Calculated properties

We ran Stillinger-Weber (force field) on monoclinic Cd2SeS (Cm) and found that its θD^el is 289.4 K.